Calculated properties

C$_5$FeO$_5$ (C2/c, #15), at 4 GPa / r2SCAN+rVV10 / m$_e$*: 3.42 m_e
Y$_2$FePt$_3$Si$_4$ (P$\bar{4}$m2, #115) / hybrid DFT (HSE06) / calculated energy band gap: 0.00 eV
Cu$_{10}$AlPt (P$\bar{6}$2m, #189) / DFT (PBEsol) / calculated energy band gap: 0.00 eV
KZnCoH$_6$ (P312, #149), on the lattice of RbZnCoH6 / TASK / calculated E$_g$^dir: 2.688 eV
LaTi2B2 (I4/mmm) / hybrid DFT (HSE06) (remark: doubtful: it includes the strain energy of another functional's geometry) / ΔE$_f$: -0.20 eV/atom
MgV$_2$O$_5$ (Cmcm, #63), at 6 GPa / DFT (PBEsol) (remark: doubtful: the result may have an error that comes from the set-up or the analysis) / largest on-site spin moment: 0.666 μB
ZrPt$_3$Ge$_2$Si$_2$ (Pm, #6) / MACE-MPA-0 (machine-learned potential) / bulk modulus: 122 GPa
Zr2Pt2GaBi (I-42d) / hybrid DFT (HSE06) / calculated E$_g$^dir: 1.281 eV / reciprocal of the direction-averaged inverse hole effective mass: 0.432 m_e